Calculated properties

compound & space group & theory & remark & result \\
\hline
CuAgGa4As2Te4 & C222 & HISS & - & direction-averaged hole mass m$_h$ (harmonic mean) 0.202 mₑ \\
orthorhombic PbZn$_3$Se$_2$Te$_2$ & Amm2, orthorhombic & DFT-LDA & - & direction-averaged hole mass m$_h$ (harmonic mean) 0.488 mₑ \\
hexagonal CsAgTe & P6$_3$/mmc, hexagonal & LDA+SOC & doubtful: the gap is so narrow that the bands may be inverted & direction-averaged hole mass m$_h$ (harmonic mean) 0.064 mₑ \\
rhombohedral Be$_2$Zn$_3$Se$_4$Te & R3m, rhombohedral & GGA-PBEsol & - & direction-averaged hole mass m$_h$ (harmonic mean) 0.326 mₑ; Hill shear modulus 33.79 GPa; Young's modulus (Voigt–Reuss–Hill average) 86.64 GPa; elastic constant C$_{11}$ 116.3 GPa; elastic constant C$_{12}$ 43.04 GPa \\